Crystal & Space group & Theory & Remark & Result \\
\hline
rhombohedral La$_{3}$GdHf$_{4}$O$_{14}$ & No. 166 & r2SCAN & - & formation energy -3.83 eV per atom \\
rhombohedral MgZnTi$_{2}$O$_{6}$ & No. 146 & r2SCAN & - & ⟨V$_{Bader}$⟩(Mg) 4.7 Å³; ⟨V$_{Bader}$⟩(Zn) 8.9 Å³; ⟨V$_{Bader}$⟩(Ti) 6.9 Å³; ⟨V$_{Bader}$⟩(O) 12.5 Å³ \\
tetragonal La$_{2}$Ir$_{4}$As$_{3}$P & No. 115 & r2SCAN & - & ⟨V$_{Bader}$⟩(La) 19.9 Å³; ⟨V$_{Bader}$⟩(Ir) 20.0 Å³; ⟨V$_{Bader}$⟩(As) 16.2 Å³; ⟨V$_{Bader}$⟩(P) 14.7 Å³ \\
tetragonal Cs$_{2}$EuAt$_{4}$ & No. 139 & r2SCAN+rVV10 & - & formation energy -1.56 eV per atom \\
monoclinic GaSbCl$_{6}$ & No. 14 & HSE06 & - & calculated band gap E$_{g}$ 4.77 eV \\
hexagonal Mo$_{2}$Rh$_{3}$Pt$_{3}$ & No. 187 & r2SCAN & - & volume-specific absorption cross-section σ$_{abs}$/V of a small sphere in H₂O (400–700 nm) 6.1 μm²/μm³; volume-specific absorption cross-section σ$_{abs}$/V of a small sphere in H₂O (700–1350 nm) 2.7 μm²/μm³ \\
tetragonal MgV$_{4}$Ir$_{5}$ & No. 123 & r2SCAN & metallic, and in good metals electrons carry most of the heat & ratio of bulk to shear moduli (K/G) 1.90; longitudinal elastic wave velocity (v$_{l}$) 5.31 km s⁻¹; transverse wave speed c$_{T}$ 2.95 km s⁻¹; mean acoustic wave velocity 3.29 km s⁻¹; Debye temperature 406 K; theoretical minimum κ$_{L}$ 1.1 W m⁻¹ K⁻¹ \\
Hf2NiSi2 & C2/m & r2SCAN & - & Hf 5d contribution to N(E$_{F}$) in states per eV per Hf atom 0.88; Ni 3d contribution to N(E$_{F}$) in states per eV per Ni atom 0.49; Si 3p contribution to N(E$_{F}$) in states per eV per Si atom 0.15 \\
tetragonal Co$_{3}$Ni & No. 139 & r2SCAN & - & magnetization M 1.56 μB/atom \\
V3S2 & I4/mmm & r2SCAN+rVV10 & - & real permittivity ε′ at 633 nm 2.9; imaginary part of the dielectric function at 633 nm 15 \\
orthorhombic LaNdAl$_{2}$O$_{6}$ & No. 44 & r2SCAN & - & energy spacing of the two uppermost valence bands 0.02 eV \\
monoclinic AlAs$_{3}$O$_{9}$ & No. 9 & r2SCAN & - & shortest As–O bond length 1.63 angstrom; shortest Al–O bond length 1.88 angstrom \\
orthorhombic SrMgPtZn$_{2}$ & No. 44 & r2SCAN & - & number of electrons in occupied 5d states per Pt atom 9.5; occupied Pt 5d band centre relative to E$_{F}$ -3.16 eV; number of electrons in occupied 3d states per Zn atom 10; occupied Zn 3d band centre relative to E$_{F}$ -7.39 eV \\
monoclinic Fe(BF$_{4}$)F & No. 15 & r2SCAN+U shifted to the HSE06 gap & - & E$_{onset}$ (direct absorption, α = 1/μm) 6.44 eV; calculated excess of the optical onset over the energy gap 1.72 eV; E$_{onset}$ (direct absorption, α = 10/μm) 7.66 eV; direct optical absorption coefficient α at λ = 589 nm 0.00 per μm; ideal solar conversion efficiency of a 0.5 micron thick PV cell without phonon-assisted absorption 0.0 % \\
L10 PtHg & - & r2SCAN & - & formation energy -0.01 eV per atom \\
tetragonal Sr$_{4}$Bi$_{2}$O & No. 139 & r2SCAN+rVV10 & - & V$_{zz}$ at the Bi nucleus -7.29 ×10²¹ V/m²; asymmetry parameter η of the Bi EFG tensor 0.00; absolute value of the nuclear quadrupole coupling constant of bismuth 74.4 MHz; maximum bismuth nuclear quadrupole resonance (NQR) frequency 12.4 MHz; V$_{zz}$ at the O nucleus 4.01 ×10²¹ V/m²; asymmetry parameter η of the O EFG tensor 0.00 \\
tetragonal Sr$_{3}$Cu$_{2}$Fe$_{2}$O$_{5}$Se$_{2}$ & No. 139 & r2SCAN & - & V$_{zz}$ at the Se nucleus 6.77 ×10²¹ V/m²; asymmetry parameter η of the Se EFG tensor 0.00 \\
orthorhombic Ba$_{3}$GeCl$_{2}$ & No. 71 & r2SCAN+rVV10 & - & real permittivity ε′ at 633 nm 3.6; imaginary part of the dielectric function at 633 nm 5.4 \\
C10H18N2O6Zn2 & P21/c & r2SCAN+rVV10 & - & slope of E$_{g}$ versus pressure 106 meV/GPa; calculated band-gap deformation potential dE_g/d ln V -2.91 eV; calculated a$_{V}$ (lowest direct gap) -2.91 eV; bulk modulus B 27.5 GPa \\
hexagonal CrNiAs & No. 189 & r2SCAN & - & d ln M/d ln V 1.05; bulk modulus B 138 GPa \\
tetragonal Ca$_{7}$Pt$_{4}$Sn$_{13}$ & No. 83 & r2SCAN & - & ⟨V$_{Bader}$⟩(Ca) 15.2 Å³; ⟨V$_{Bader}$⟩(Pt) 27.9 Å³; ⟨V$_{Bader}$⟩(Sn) 30.2 Å³ \\
monoclinic HfZr$_{3}$Pd$_{4}$ & No. 6 & r2SCAN & - & number of electrons in occupied 5d states per Hf atom 2.9; occupied Hf 5d band centre relative to E$_{F}$ -2.52 eV; number of electrons in occupied 4d states per Zr atom 2.9; occupied Zr 4d band centre relative to E$_{F}$ -2.34 eV; number of electrons in occupied 4d states per Pd atom 9.1; occupied Pd 4d band centre relative to E$_{F}$ -4.10 eV \\
tetragonal Sc$_{6}$InSn & No. 123 & r2SCAN & - & interband contribution to ε$_{2}$ at 3 eV 8.8; interband contribution to ε$_{2}$ at 5 eV 9.1 \\
orthorhombic Y$_{2}$GaS & No. 63 & r2SCAN & - & absolute value of the nuclear quadrupole coupling constant of sulfur 5.09 MHz; maximum sulfur nuclear quadrupole resonance (NQR) frequency 2.56 MHz \\
orthorhombic lead monoxide (PbO) & No. 64 & r2SCAN+rVV10 & - & average Pb Bader charge 1.24 e; average O Bader charge -1.24 e \\
tetragonal BaSrMg$_{2}$F$_{8}$ & No. 82 & HSE06 & - & calculated E$_{g}$ (direct) 8.91 eV; calculated SOC-corrected band gap 8.86 eV \\
C12H16CuN4O4 & P21/c & r2SCAN+rVV10 & - & magnetization M 0.03 μB/atom \\
monoclinic CuH$_{2}$P$_{2}$O$_{7}$ & No. 15 & r2SCAN+rVV10 & - & ΔE$_{hull}$ 14 meV atom⁻¹; crystal binding energy relative to isolated atoms 4.77 eV per atom; volumetric mass density 3.19 g/cm^3 \\
rhombohedral K$_{8}$OI$_{3}$Cl$_{3}$ & No. 166 & r2SCAN+rVV10 & - & formation energy -1.81 eV per atom \\
tetragonal Ca$_{2}$Pd$_{4}$InSn$_{3}$ & No. 115 & r2SCAN & - & lightness in the CIE L*a*b* color space 87; a* -5; CIE 1976 b* coordinate 19; CIE 1976 a,b chroma 20 \\
orthorhombic Ag$_{5}$Sb & No. 38 & r2SCAN & - & number of electrons in occupied 4d states per Ag atom 9.9; occupied Ag 4d band centre relative to E$_{F}$ -4.81 eV; number of electrons in occupied 5s states per Sb atom 1.8; occupied Sb 5s band centre relative to E$_{F}$ -9.35 eV; number of electrons in occupied 5p states per Sb atom 3.7; occupied Sb 5p band centre relative to E$_{F}$ -3.68 eV \\
KV(SO4)2 & R-3 & r2SCAN+U & - & T$_{C}$ 1.9 K; mean-field estimate of the ordering temperature 3.9 K; T$_{CW}$ 3.9 K; width of the magnon spectrum 1.5 meV \\